DFT results

Calculations on Pd3Se4 (R-3m, No. 166) with vdW-DF-cx yield a formation energy of -0.27 eV per atom.